compound  symmetry  system  functional  remark  result
Y3GaN4  P-4m2  on the lattice of In3GaN4  PBEsol  -  mean distance to the nearest neighbour 2.083 Å; mean distance from the Y site to its 4 nearest neighbours 2.167 Å
γ-TiAl  P4/mmm, tetragonal  (001) biaxial strain, ε_∥ = +3%, ε_⊥ = 0  PBEsol  -  mean distance to the nearest neighbour 2.868 Å; shortest distance from Al to its first shell of neighbours 2.868 Å; longest distance from Al to its first shell of neighbours 2.878 Å
RbSnAs  P63mc, hexagonal  constrained to the KSnAs lattice  PBEsol  -  mean distance to the nearest neighbour 2.905 Å; mean distance from the Rb site to its 6 nearest neighbours 3.469 Å
ScPt  Pm-3m, cubic  constrained to the ScRu lattice  PBEsol  -  mean distance to the nearest neighbour 2.742 Å; mean distance from the Pt site to its 8 nearest neighbours 2.742 Å
CuAl2  P-3m1, trigonal  constrained to the NiAl2 lattice  PBEsol  -  mean distance to the nearest neighbour 2.498 Å; mean distance from the Cu site to its 6 nearest neighbours 2.498 Å
TaTi2C3  P-3m1  on the lattice of ZrTi2C3  PBEsol  -  mean distance to the nearest neighbour 2.209 Å; mean distance from the Ta site to its 6 nearest neighbours 2.224 Å
HfNi2Al  Fm-3m, cubic  constrained to the HfPd2Al lattice  PBEsol  -  mean distance to the nearest neighbour 2.749 Å; mean distance from the Ni site to its 8 nearest neighbours 2.749 Å
WTiN  Pmn21, orthorhombic  constrained to the ZrTiN lattice  PBEsol  -  mean distance to the nearest neighbour 2.134 Å; mean distance from the W site to its 3 nearest neighbours 2.172 Å
CdAlGaS4  I-4  -  PBEsol  doubtful  mean distance to the nearest neighbour 2.303 Å; lattice constant c 10.12 Å; mean distance from Ga to its 4 nearest neighbours 2.284 Å
antifluorite Li2O  -  (111) biaxial strain, ε_∥ = +2.4%, ε_⊥ = 0  PBEsol  -  mean distance to the nearest neighbour 1.986 Å; shortest distance from O to its first shell of neighbours 1.986 Å; longest distance from O to its first shell of neighbours 2.028 Å
B1 CaSe  -  (001) biaxial strain, ε_∥ = +2.4%, ε_⊥ = 0  PBEsol  -  mean distance to the nearest neighbour 2.931 Å; shortest distance from Ca to its first shell of neighbours 2.931 Å; longest distance from Ca to its first shell of neighbours 3.002 Å
Ag  -  +4.5% shear, axes [110] and [001]  PBEsol  -  mean distance to the nearest neighbour 2.820 Å; shortest distance from Ag to its first shell of neighbours 2.820 Å; longest distance from Ag to its first shell of neighbours 2.911 Å
CaCd2As2  P-3m1  on the lattice of CaCd2P2  PBEsol  -  mean distance to the nearest neighbour 2.695 Å; mean distance from the As site to its 7 nearest neighbours 2.782 Å
CaGe  Cmcm, orthorhombic  constrained to the CaSi lattice  PBEsol  -  mean distance to the nearest neighbour 2.782 Å; mean distance from the Ge site to its 2 nearest neighbours 2.533 Å
NaCl-type LuS  -  (001) biaxial strain, ε_∥ = +1.5%, ε_⊥ = 0  PBEsol  -  mean distance to the nearest neighbour 2.654 Å; shortest distance from Lu to its first shell of neighbours 2.654 Å; longest distance from Lu to its first shell of neighbours 2.693 Å
cubic Rb2Se  -  (001) biaxial strain, ε_∥ = +2.4%, ε_⊥ = 0  r2SCAN  -  mean distance to the nearest neighbour 3.543 Å; shortest distance from Rb to its first shell of neighbours 3.543 Å; longest distance from Rb to its first shell of neighbours 3.543 Å
AgNO3  R-3c, rhombohedral  constrained to the NaNO3 lattice  PBEsol  -  mean distance to the nearest neighbour 1.492 Å; mean distance from the Ag site to its 6 nearest neighbours 2.391 Å
CuNi2Si  Fm-3m, cubic  constrained to the LiNi2Si lattice  r2SCAN  -  mean distance to the nearest neighbour 2.378 Å; mean distance from the Cu site to its 8 nearest neighbours 2.378 Å
InScN2  R3m  on the lattice of InAlN2  PBEsol  -  mean distance to the nearest neighbour 2.013 Å; mean distance from the Sc site to its 4 nearest neighbours 2.002 Å
luzonite (Cu3AsS4)  -  constrained to the Cu3SbS4 lattice  PBEsol  -  mean distance to the nearest neighbour 2.300 Å; mean distance from the As site to its 4 nearest neighbours 2.339 Å
CdCl2-type CdBr2  -  ε = +4.5% along [11-20], all other strain components zero  PBE+D3(BJ)  -  mean distance to the nearest neighbour 2.781 Å; shortest distance from Br to its first shell of neighbours 2.781 Å; longest distance from Br to its first shell of neighbours 2.841 Å
InAl2BN4  P-42m, tetragonal  ε = +2% along [001], all other strain components zero  PBEsol  -  mean distance to the nearest neighbour 1.782 Å; shortest distance from B to its first shell of neighbours 1.662 Å; longest distance from B to its first shell of neighbours 1.662 Å
delta-Al3Ni2  -  ε = +3% along [0001], all other strain components zero  PBEsol  -  mean distance to the nearest neighbour 2.449 Å; shortest distance from Ni to its first shell of neighbours 2.424 Å; longest distance from Ni to its first shell of neighbours 2.735 Å
Mg2TiO4  Fd-3m, cubic  constrained to the Mg2SiO4 lattice  PBEsol  -  mean distance to the nearest neighbour 1.852 Å; mean distance from the Ti site to its 4 nearest neighbours 1.796 Å
LiC  Immm, orthorhombic  (001) biaxial strain, ε_∥ = +1.6%, ε_⊥ = 0  PBEsol  -  mean distance to the nearest neighbour 1.735 Å; shortest distance from C to its first shell of neighbours 1.261 Å; longest distance from C to its first shell of neighbours 1.261 Å
ScGaN2  R-3m  +2% biaxial strain in the (0001) plane, other dimensions held  PBEsol  -  mean distance to the nearest neighbour 2.193 Å; shortest distance from Sc to its first shell of neighbours 2.226 Å; longest distance from Sc to its first shell of neighbours 2.226 Å
Al3NAs2  I-4m2, tetragonal  constrained to the Ga3NAs2 lattice  PBEsol  -  mean distance to the nearest neighbour 2.238 Å; mean distance from the Al site to its first shell of neighbours 2.238 Å
AlAs  -  constrained to the AlP lattice  PBEsol  -  mean distance to the nearest neighbour 2.367 Å; mean distance from the As site to its 4 nearest neighbours 2.367 Å
ZnGa2Se4  I-4  on the lattice of ZnGa2S4  PBEsol  -  mean distance to the nearest neighbour 2.361 Å; mean distance from the Se site to its 3 nearest neighbours 2.368 Å
HfSiC2  P-4m2, tetragonal  (001) biaxial strain, ε_∥ = +2%, ε_⊥ = 0  r2SCAN  -  mean distance to the nearest neighbour 2.025 Å; shortest distance from Si to its first shell of neighbours 1.981 Å; longest distance from Si to its first shell of neighbours 1.981 Å
Ti3Al  P63/mmc, hexagonal  constrained to the Ti3Sn lattice  r2SCAN  -  mean distance to the nearest neighbour 2.885 Å; mean distance from the Al site to its 12 nearest neighbours 2.922 Å
AlB2N2P  P3m1, trigonal  (0001) biaxial strain, ε_∥ = +1.5%, ε_⊥ = 0  r2SCAN  -  mean distance to the nearest neighbour 1.662 Å; shortest distance from N to its first shell of neighbours 1.521 Å; longest distance from N to its first shell of neighbours 1.575 Å